First-principles data

r²SCAN run on interstitial H near the interface of HfO2/SiO2 on Si(001), d = 4.8 Å into a-HfO2 from the first SiO2/HfO2 interface (interface 2), 1×O in the +1 state, 3×Hf in the -1 state (remark: one site in one model; one charge is only metastable; the H stays a proton, with its electrons on the stack's own atoms; the same calculation in HSE06 missed its lab check) finished: defect level (+1/0) above EV of silicon = 1.21 eV, defect level (0/-1) above EV of silicon = -1.40 eV
HISS run on P on Si's site with added H near the interface of SiO2 on Si(001) (model 3), 7.7 Å into the Si from interface 1 (remark: one site in one model; a metastable level in HSE06; the passivant doesn't stay bonded at the defect; the same calculation in HSE06 missed its lab check) finished: defect level (+1/0) above EV of silicon = 0.38 eV
HSE run on interstitial O near the interface of Hf0.5Zr0.5O2/SiO2 on Si(001), 1.5 Å into the amorphous SiO2 from interface 2, the first interface of SiO2 with Hf0.5Zr0.5O2, bonded to 1 O + 1 Si at charge 0, bonded to 2 Si at charge -2 (remark: one site in one model; one charge is only metastable; the defect moves or rebonds away from this site; not converged with the cell's size; its depth differs with its charge; this method missed its lab check) finished: defect level (-1/-2) above EV of silicon = -1.22 eV, trap level depth Ec − Et for the -1/-2 transition, relative to Ec of silicon = 2.35 eV, (-1/-2) charge transition level above the VBM of amorphous SiO2 = 2.37 eV, trap level (-1/-2) below EC of a-SiO2 = 5.10 eV, (-1/-2) charge transition level above the VBM of amorphous Hf0.5Zr0.5O2 = 1.88 eV, trap level (-1/-2) below EC of a-Hf0.5Zr0.5O2 = 3.43 eV
HISS run on an O vacancy with added H and F near the interface of Si4O5N2 on Si(001), 0.3 Å into the amorphous Si4O5N2 from interface 1 (remark: one site in one model; one charge is only metastable; its depth differs with its charge; the same calculation in HSE06 missed its lab check) finished: defect level (+2/+1) above EV of silicon = -0.21 eV, defect level (+2/0) above EV of silicon = -0.66 eV, defect level (+1/0) above EV of silicon = -1.11 eV
r²SCAN run on Hf_Si point defect near the HfO2/Si(001) interface, 1.3 Å into the Si from interface 2, the lower (001) face of Si against HfO2, at a site bonded to 4 Si (remark: one site in one model; includes a wider rearrangement of the stack; not converged with the cell's size; its depth differs with its charge) finished: defect level (+2/0) above EV of silicon = 0.32 eV
TASK run on a Si vacancy near the interface of Al2O3 on Si(001), 1.8 Å into the Si from interface 2, the lower (001) face of Si against Al2O3, at a site bonded to 4 Si (remark: one site in one model; a nearby site is lower; a lower state of another sort isn't counted; includes a wider rearrangement of the stack; the carrier is trapped on other atoms nearby; the same calculation in HSE06 missed its lab check) finished: defect level (-1/-2) above EV of silicon = 0.95 eV
HSE run on an N vacancy near the interface of Si2N2O on Si(001), 2.4 Å into the amorphous Si2N2O from interface 1, at a site bonded to 3 Si (remark: one site in one model; a metastable level; this method missed its lab check) finished: defect level (0/-1) above EV of silicon = 0.80 eV, trap level depth Ec − Et for the 0/-1 transition, relative to Ec of silicon = 0.32 eV, (0/-1) charge transition level above the VBM of amorphous Si2N2O = 2.39 eV, trap level (0/-1) below EC of a-Si2N2O = 2.62 eV
TASK run on P replacing one Si atom near the interface of the Si3N4/Si(001) stack after H addition, 9.3 angstroms inside the silicon from interface 1 (remark: one site in one model; the passivant doesn't stay bonded at the defect; its depth differs with its charge; the same calculation in HSE06 missed its lab check) finished: defect level (+1/0) above EV of silicon = 0.10 eV
HISS run on O vacancy near an interface of the ZrO2/SiO2/Si(001) stack, 1.8 Å deep in a-ZrO2, measured from interface 3, the 2nd SiO2/ZrO2 interface, 3-fold Zr-coordinated site (remark: one site in one model; one charge is only metastable; the glass itself may hold the carrier; the same calculation in HSE06 missed its lab check) finished: defect level (+1/0) above EV of silicon = 1.45 eV